Calculated properties

Formula & Symmetry & System & Method & Result \\
\hline
cubic Na₃SbSe₄ & - & (001) in-plane biaxial strain of +1.2% & GGA-PBE & E_strained − E_unstrained 0.504 meV atom⁻¹; ⟨σ_∥⟩ (tension positive) 0.395 GPa \\
barium strontium titanium oxide (BaSrTi₂O₆) & Pm, monoclinic & +1.5% [100] uniaxial strain & GGA-PBE & E_strained − E_unstrained 0.310 meV atom⁻¹; axial stress under uniaxial loading (tensile positive) 0.583 GPa \\